First-principles data

perturbation theory (r2SCAN) predicts that MgZn$_2$Se$_3$ (space group Cc, #9) has a clamped-ion permittivity ε$_∞$ used for AMSET transport calculations of 5.6.

perturbation theory (r2SCAN) predicts that M'-YTaO$_4$ (space group P2/c, #13) has a clamped-ion permittivity ε$_∞$ used for AMSET transport calculations of 4.3.

perturbation theory (r2SCAN) predicts that CdInSbTe (space group R3m, #160) has a clamped-ion permittivity ε$_∞$ used for AMSET transport calculations of 11.0.

perturbation theory (r2SCAN) predicts that K$_2$AgSb (space group Cmcm, #63) has a clamped-ion permittivity ε$_∞$ used for AMSET transport calculations of 6.5.

perturbation theory (r2SCAN) predicts that RbMoSbO$_6$ (space group Ima2, #46) has a clamped-ion permittivity ε$_∞$ used for AMSET transport calculations of 4.0.

perturbation theory (r2SCAN) gives MgAl$_2$Te$_4$ (space group I-4, #82) a clamped-ion permittivity ε$_∞$ used for AMSET transport calculations of 6.3.

perturbation theory (r2SCAN) predicts that BaCuCl$_3$ (space group Cmcm, #63) (temperature: 900, bands: hse06, carriers: electrons, doping: 19) has a clamped-ion permittivity ε$_∞$ used for AMSET transport calculations of 3.6.

perturbation theory (r2SCAN) predicts that ScVNi$_2$Sn$_2$ (space group R3m, #160) has a clamped-ion permittivity ε$_∞$ used for AMSET transport calculations of 24.5.

perturbation theory (r2SCAN) predicts that ZnInAsTe (space group R3m, #160) has a clamped-ion permittivity ε$_∞$ used for AMSET transport calculations of 10.2.

perturbation theory (r2SCAN) gives Zn$_2$TeSe (space group P-4m2, #115) a clamped-ion permittivity ε$_∞$ used for AMSET transport calculations of 7.2.

perturbation theory (r2SCAN) predicts that InGeTe$_3$ (space group P-31m, #162) has a clamped-ion permittivity ε$_∞$ used for AMSET transport calculations of 11.8.

perturbation theory (r2SCAN) gives RbK2Ag3As2 (space group R-3m) a clamped-ion permittivity ε$_∞$ used for AMSET transport calculations of 7.3.

perturbation theory (r2SCAN) predicts that rhombohedral Sb2Te3 (space group R-3m) has a clamped-ion permittivity ε$_∞$ used for AMSET transport calculations of 35.7.

perturbation theory (r2SCAN) predicts that Be2Ge2AsP3 (space group C2) has a clamped-ion permittivity ε$_∞$ used for AMSET transport calculations of 10.0.

perturbation theory (r2SCAN) predicts that Mg3HgO4 (space group Pmn21) has a clamped-ion permittivity ε$_∞$ used for AMSET transport calculations of 3.8.

perturbation theory (r2SCAN) predicts that LaGeSe$_3$ (space group P2$_1$/c, #14) has a clamped-ion permittivity ε$_∞$ used for AMSET transport calculations of 7.7.

perturbation theory (r2SCAN) gives Bi$_4$CdSe$_7$ (space group P2$_1$/m, #11) (temperature: 900, bands: hse06, carriers: electrons, doping: 19) a clamped-ion permittivity ε$_∞$ used for AMSET transport calculations of 14.6.

perturbation theory (r2SCAN) predicts that RbCu2TaTe4 (space group Ama2) has a clamped-ion permittivity ε$_∞$ used for AMSET transport calculations of 6.9.

perturbation theory (r2SCAN) predicts that Cd2TeSe (space group P-4m2) (temperature: 300, bands: hse06, carriers: electrons, doping: 19) has a clamped-ion permittivity ε$_∞$ used for AMSET transport calculations of 7.1.

perturbation theory (r2SCAN) gives MgSb$_2$ (space group I4$_1$22, #98) a clamped-ion permittivity ε$_∞$ used for AMSET transport calculations of 13.2.

perturbation theory (r2SCAN) gives Tl$_2$ThTe$_3$ (space group C2/m, #12) a clamped-ion permittivity ε$_∞$ used for AMSET transport calculations of 9.4.

perturbation theory (r2SCAN) gives GaSbS$_4$ (space group P2/m, #10) a clamped-ion permittivity ε$_∞$ used for AMSET transport calculations of 7.9.

perturbation theory (r2SCAN) gives Sr$_2$P$_2$Se$_6$ (space group P2$_1$/c, #14) a clamped-ion permittivity ε$_∞$ used for AMSET transport calculations of 5.8.

perturbation theory (r2SCAN) gives BeZnSi$_2$P$_4$ (space group I-4, #82) (temperature: 600, bands: hse06, carriers: holes, doping: 19) a clamped-ion permittivity ε$_∞$ used for AMSET transport calculations of 9.1.

perturbation theory (r2SCAN) gives Ca$_3$CdO$_4$ (space group Pmmn, #59) a clamped-ion permittivity ε$_∞$ used for AMSET transport calculations of 3.5.

perturbation theory (r2SCAN) gives YSc$_3$S$_6$ (space group P2$_1$/m, #11) a clamped-ion permittivity ε$_∞$ used for AMSET transport calculations of 7.7.

perturbation theory (r2SCAN) gives RaNb8O14 (space group Pbam) a clamped-ion permittivity ε$_∞$ used for AMSET transport calculations of 10.8.

perturbation theory (r2SCAN) gives Cs2SnSe3 (space group C2/m) a clamped-ion permittivity ε$_∞$ used for AMSET transport calculations of 4.0.

perturbation theory (r2SCAN) gives Li$_2$GeSe$_3$ (space group Cmc2$_1$, #36) a clamped-ion permittivity ε$_∞$ used for AMSET transport calculations of 5.2.

perturbation theory (r2SCAN) gives Mg3ZnTe4 (space group P-43m) a clamped-ion permittivity ε$_∞$ used for AMSET transport calculations of 5.6.

perturbation theory (r2SCAN) predicts that YBi3S6 (space group P21/m) has a clamped-ion permittivity ε$_∞$ used for AMSET transport calculations of 9.6.

perturbation theory (r2SCAN) gives kesterite-type Cu$_2$ZnSnS$_4$ a clamped-ion permittivity ε$_∞$ used for AMSET transport calculations of 9.3.